Compound, Symmetry, Case, Theory, Remark, Result
baddeleyite-type titania, -, -, PBEsol, -, separation of the closest pair of atoms 1.871 Å
Cd5S4Se, "R3m, No. 160", "(11-20) surface, 8.3-Å-thick slab", PW91, doubtful: it includes the strain energy of another functional's geometry, E_surf 0.4 J m⁻²
In2GaAl2As5, "R3m, No. 160", "(11-20) surface, 8.4-Å-thick slab", PBE, -, E_surf 0.5 J m⁻²
Al5P2As3, "R3m, No. 160", "(11-20) surface, 5.9-Å-thick slab", r²SCAN, -, E_surf 1.0 J m⁻²
As2PN5, "Cm, No. 8", -, optB88-vdW, doubtful: it includes the strain energy of another functional's geometry, enthalpy of mixing ΔH_mix from the Imm2 end members P3N5 and As3N5 76.43 meV/atom
AuScSSe, "P3m1, No. 156", "nanosheet, 3 ML", HSE06, "doubtful: the run may have ended in a false, metastable or unconverged electronic or spin state", IP 5.6 eV
CdPSe3, "R-3, No. 148", "substitutional S impurity at the P site, doped with 12.5% sulfur", r2SCAN+D3(BJ), -, a-axis lattice constant 6.547 Å; c-axis lattice parameter 19.99 Å; mean distance between the dopant and its 4 nearest neighbours 2.348 Å; volume change per atom 0.204 %
tetragonal gadolinium dicarbide, -, "(110) surface, 5.2-Å-thick slab", PBEsol, not the ground state, E_surf 0.8 J m⁻²